{"formula": "Hf4ZrSe10", "case": "sheet", "xc": "PBEsol", "electron affinity (EA) [eV]": 5.09}